First-principles data

A Bi-on-Ge substitution (site 3 of 3) in Ge3Si3N8 (space group Cc) (substituted fraction x = 1/6) was studied in r2SCAN, where its calculated largest energy gap near the Fermi level equals 1.123 eV and its calculated HOMO-LUMO gap equals 0.186 eV.